r2SCAN gives a Zn atom (bonded to 4 O; to 5 O without the defect; 2.48 Å from the defect) at an O vacancy (charge 0; the missing O was bonded to 1 In and 3 Zn; nearest metals Zn at 1.7 Å, Zn at 1.9 Å, In at 2.0 Å, Zn at 2.5 Å and Ga at 3.5 Å) in amorphous InGaZnO4 (remark: not checked against measurements; a learned potential made the glass; it may ionize in a larger cell; with the core hole its sign may differ) an initial-state Zn 1s binding energy relative to the average for zinc in the defect-free film of 0.08 eV and a Zn 1s BE shift (initial state only, same atom, defective minus pristine) of 0.22 eV.